According to PBEsol, an Hf monomer at an A step, the kind with square microfacets, on Hf(0001) (remark: the same calculation in r2SCAN+rVV10 missed its lab check on barriers; the search for paths was incomplete) has an upper-terrace diffusion barrier (hopping) of 0.033 eV, a migration barrier along the step bottom, by hopping of 0.689 eV, an interlayer hopping barrier Ea, upper step edge → lower terrace of 1.784 eV, an additional step-edge barrier for hopping down, taken as descent saddle energy minus terrace saddle energy of 1.685 eV, a step-edge exchange barrier for downward transport, referenced to the adatom at the upper edge of 0.592 eV and an Ehrlich-Schwoebel (ES) barrier, exchange mechanism, as descent saddle minus terrace saddle of 0.494 eV.
According to PBEsol, an isolated Cr adatom at the A step of stepped Rh(111) (square microfacet) (remark: the same calculation in r2SCAN+rVV10 missed its lab check on barriers) has an upper-terrace diffusion barrier (hopping) of 0.191 eV, a migration barrier along the step bottom, by hopping of 0.550 eV, an interlayer hopping barrier Ea, upper step edge → lower terrace of 0.563 eV, an additional step-edge barrier for hopping down, taken as descent saddle energy minus terrace saddle energy of 0.538 eV, a step-edge exchange barrier for downward transport, referenced to the adatom at the upper edge of 0.348 eV and an Ehrlich-Schwoebel (ES) barrier, exchange mechanism, as descent saddle minus terrace saddle of 0.323 eV.
At the PBEsol level, a single Al adatom at an A-type step on Al(111) with 50% Bi in the edge row, at every other site (remark: the same calculation in r2SCAN+rVV10 missed its lab check on barriers; the adatom is metastable, as it's lower once it enters or rearranges the surface; the added element's arrangement is assumed) shows an upper-terrace diffusion barrier (hopping) of 0.057 eV, a migration barrier along the step bottom, by hopping of 0.211 eV, an interlayer hopping barrier Ea, upper step edge → lower terrace of 0.575 eV, an additional step-edge barrier for hopping down, taken as descent saddle energy minus terrace saddle energy of 0.634 eV, a step-edge exchange barrier for downward transport, referenced to the adatom at the upper edge of 0.050 eV and an Ehrlich-Schwoebel (ES) barrier, exchange mechanism, as descent saddle minus terrace saddle of 0.110 eV.
According to PBEsol, a single In adatom at a close-packed step of Ag(100) (remark: the same calculation in r2SCAN+rVV10 missed its lab check on barriers) has an upper-terrace diffusion barrier (hopping) of 0.371 eV, a migration barrier along the step bottom, by hopping of 0.244 eV, an interlayer hopping barrier Ea, upper step edge → lower terrace of 0.532 eV, an additional step-edge barrier for hopping down, taken as descent saddle energy minus terrace saddle energy of 0.213 eV, a step-edge exchange barrier for downward transport, referenced to the adatom at the upper edge of 0.420 eV and an Ehrlich-Schwoebel (ES) barrier, exchange mechanism, as descent saddle minus terrace saddle of 0.101 eV.